DFT results

compound & case & theory & remark & core-level Hf 4f7/2 binding-energy shift (relative to the substrate's own line) [eV] \\
\hline
amorphous HfO2 with 6.7 OH per nm² & surface Hf atom (bonded to 6 O, and to Cl of the adsorbate; 3.3 Å below the adsorbate-free surface's top heavy atom) beside intact adsorbed BCl3, coverage 0.84 per nm² & HSE06 ΔSCF on r2SCAN+rVV10 geometries & its lab check passed, but had no case like this; one small patch, and a learned potential made the glass; a bond of the surface opens; less sure for a transition metal in a compound & 0.39 \\